Computed values

| compound | space group | case | theory | result |
|---|---|---|---|---|
| monoclinic ordered In0.625Ga0.375Sb | C2/m, #12 | - | SevenNet-0 (machine-learned potential) | lowest ω_opt(Γ) (< 0 if imaginary) 30.46 cm⁻¹ |
| trigonal WMo2TaSe8 | P3m1, #156 | - | r²SCAN+D3(BJ) | lowest ω_opt(Γ) (< 0 if imaginary) 15.78 cm⁻¹ |
| cubic Rb2InBiBr6 | Fm-3m, #225 | - | DFT (LDA) | lowest ω_opt(Γ) (< 0 if imaginary) -36.58 cm⁻¹ |
| monoclinic ordered In0.5Ga0.5Al2BiSb2 | Cm, #8 | - | PET-OMAD-S (machine-learned potential) | lowest ω_opt(Γ) (< 0 if imaginary) 29.88 cm⁻¹ |
| orthorhombic Ni6Cu5Al | Immm, #71 | - | PET-OMat-S (machine-learned potential) | lowest ω_opt(Γ) (< 0 if imaginary) 118.7 cm⁻¹ |
| hexagonal SrPd3Au2 | P6/mmm, #191 | - | DFT-PBEsol | lowest ω_opt(Γ) (< 0 if imaginary) 41.62 cm⁻¹; power reflection coefficient at 589 nm 59.59 %; RI at 589 nm 2.565; Im(ñ) at 589 nm 3.561; Im(ñ) at 193 nm 1.506 |
| tetragonal Ni9ZnSb2 | P4/mmm, #123 | - | DFT-PBEsol | lowest ω_opt(Γ) (< 0 if imaginary) 90.60 cm⁻¹ |
| tetragonal PtS | P42/mmc, #131 | -1.5% (001) biaxial strain | DFT (LDA) | lowest ω_opt(Γ) (< 0 if imaginary) 102.0 cm⁻¹ |
| orthorhombic CaSnZn2O4 | Pmm2, #25 | - | MACE-MPA-0 (machine-learned potential) | lowest ω_opt(Γ) (< 0 if imaginary) 83.45 cm⁻¹ |
| In2CN2O2 | P-3m1 | - | DFT-PBEsol | lowest ω_opt(Γ) (< 0 if imaginary) 94.84 cm⁻¹ |
| tetragonal Sr2PdCd | P4/mmm, #123 | - | PET-MAD-S 1.6 (machine-learned potential) | lowest ω_opt(Γ) (< 0 if imaginary) 70.42 cm⁻¹ |
| C14H14N4O4 | P-1 | at 4 GPa | PET-MAD-S 1.6+D3(BJ) (machine-learned potential) | lowest ω_opt(Γ) (< 0 if imaginary) 100.5 cm⁻¹ |
| monoclinic Pd2Au3In2 | C2/m, #12 | - | MACE-MPA-0 (machine-learned potential) | lowest ω_opt(Γ) (< 0 if imaginary) 47.33 cm⁻¹ |
| tetragonal B2GaAl2N5 | I-4m2, #119 | - | PET-OMat-S+D3(BJ) (machine-learned potential) | lowest ω_opt(Γ) (< 0 if imaginary) 156.8 cm⁻¹ |
| orthorhombic Ba3SiF2 | Immm, #71 | - | PET-MAD-S 1.6 (machine-learned potential) | lowest ω_opt(Γ) (< 0 if imaginary) -84.02 cm⁻¹ |
| monoclinic Ba2PbO2S2 | P21/m, #11 | - | MACE-MPA-0 (machine-learned potential) | lowest ω_opt(Γ) (< 0 if imaginary) 37.10 cm⁻¹ |